Calculations on B2 VRu (Pm-3m, cubic) (under biaxial strain of -1% in the (111) plane) with DFT-HSE06 yield a DOS within ~0.2 eV of E_F of 1.174 states/eV per atom, a mean magnitude of the group velocity on the Fermi surface of 4.050 10⁵ m/s, a strain-induced change in total energy of 1.779 meV/atom and a mean in-plane stress (negative in compression) of -3.333 GPa. Calculations on IrO2 (iridium dioxide) (P4_2/mnm, tetragonal) (-1% [100] uniaxial strain) with DFT-r2SCAN yield a DOS within ~0.2 eV of E_F of 0.478 states/eV per atom, a strain-induced change in total energy of 0.331 meV/atom and a uniaxial stress (tension positive) of -1.014 GPa. With HSE12, we obtain for Sn5GeSi3C (Cm) (-1.5% biaxial strain in the (001) plane) a DOS within ~0.2 eV of E_F of 0.015 states/eV per atom, a strain-induced change in total energy of 4.798 meV/atom and a mean in-plane stress (negative in compression) of -2.102 GPa. Calculations on Hf4C3N (Cmmm, orthorhombic) with DFT-r2SCAN yield a DOS within ~0.2 eV of E_F of 0.149 states/eV per atom. With DFT-PBEsol, we obtain for Ti2VSi3 (Amm2, orthorhombic) (at 8 GPa) a DOS within ~0.2 eV of E_F of 0.613 states/eV per atom. With WC, we obtain for cubic BaMoO3 (-1% [001] uniaxial strain) a DOS within ~0.2 eV of E_F of 0.366 states/eV per atom, a strain-induced change in total energy of 0.936 meV/atom and a uniaxial stress (tension positive) of -2.677 GPa. With DFT-r2SCAN, we obtain for C54 titanium digermanide (under biaxial strain of -2% in the (100) plane) a DOS within ~0.2 eV of E_F of 0.309 states/eV per atom, a strain-induced change in total energy of 12.87 meV/atom and a mean in-plane stress (negative in compression) of -6.867 GPa. Calculations on Y4ZnAl3 (P4/mmm) with BLYP yield a DOS within ~0.2 eV of E_F of 0.555 states/eV per atom. With WC, we obtain for HfTiNb8 (Cmmm, orthorhombic) (under biaxial strain of +4.5% in the (010) plane) a DOS within ~0.2 eV of E_F of 1.425 states/eV per atom. Calculations on Ca4AuGa (P4/mmm, tetragonal) with LDA (VWN) yield a DOS within ~0.2 eV of E_F of 0.747 states/eV per atom. With LAK, we obtain for Hf2TiTe6 (C2/m, monoclinic) a DOS within ~0.2 eV of E_F of 0.255 states/eV per atom. Calculations on 1T-platinum diselenide (P-3m1, trigonal) ([11-20], [0001] shear strain component = +1.5%) with DFT (LDA) (remark: doubtful: it relaxed to a cell whose proportions differ from the given one's by over 8%) yield a DOS within ~0.2 eV of E_F of 0.276 states/eV per atom, a mean magnitude of the group velocity on the Fermi surface of 4.738 10⁵ m/s, a strain-induced change in total energy of 0.677 meV/atom and a stress in shear of 0.734 GPa. Calculations on PtV2Si2 (P4/mbm, tetragonal) (cell parameters taken from PtNi2Si2) with DFT-r2SCAN yield a DOS within ~0.2 eV of E_F of 0.651 states/eV per atom. Calculations on Mg4AuCu3 (P4/mmm) with DFT (LDA) yield a DOS within ~0.2 eV of E_F of 0.282 states/eV per atom. Calculations on AuMnS2 (R-3m) (on the lattice of AuCoS2) with TASK yield a DOS within ~0.2 eV of E_F of 0.436 states/eV per atom, a mean magnitude of the group velocity on the Fermi surface of 3.263 10⁵ m/s, a degree of spin polarisation around E_F of 53.34 % and a maximum spin magnetic moment on a single atom of 3.708 μB. With DFT-HSE06, we obtain for Hf2GaSb3 (P-4m2, tetragonal) (at 3 GPa) a DOS within ~0.2 eV of E_F of 0.275 states/eV per atom. With DFT-r2SCAN, we obtain for ScZrRuFe (F-43m) a DOS within ~0.2 eV of E_F of 0.533 states/eV per atom and a mean magnitude of the group velocity on the Fermi surface of 5.289 10⁵ m/s. With r2SCAN+D3(BJ), we obtain for BaInAl2Ge (Imm2) a DOS within ~0.2 eV of E_F of 0.311 states/eV per atom. With DFT-HSE06, we obtain for TaNi5Al4 (P4/mmm, tetragonal) a DOS within ~0.2 eV of E_F of 0.388 states/eV per atom. With DFT-PBEsol, we obtain for V3Ni2 (I4/mmm, tetragonal) (+2% strain along [001], no Poisson relaxation) a DOS within ~0.2 eV of E_F of 0.913 states/eV per atom, a strain-induced change in total energy of 5.607 meV/atom and a uniaxial stress (tension positive) of 7.469 GPa. With DFT (LDA), we obtain for Nb3Pd (Cmmm) (remark: doubtful) a DOS within ~0.2 eV of E_F of 0.816 states/eV per atom. With DFT (LDA), we obtain for Co2NbSi2 (I4/mmm, tetragonal) a DOS within ~0.2 eV of E_F of 0.492 states/eV per atom. Calculations on Ag2B (P6_3/mmc, hexagonal) with DFT-PBEsol yield a DOS within ~0.2 eV of E_F of 0.344 states/eV per atom, a G_VRH of 38.48 GPa, a Young's modulus E in the Hill approximation of 105.0 GPa, a C11 of 157.2 GPa, a C12 of 95.32 GPa and a C13 of 120.4 GPa. With DFT (LDA), we obtain for ZrIn2Ga (I4/mmm, tetragonal) a DOS within ~0.2 eV of E_F of 0.291 states/eV per atom, a mean magnitude of the group velocity on the Fermi surface of 7.367 10⁵ m/s, a G_VRH of 66.77 GPa, a Young's modulus E in the Hill approximation of 164.6 GPa, a C11 of 174.3 GPa and a C12 of 97.66 GPa.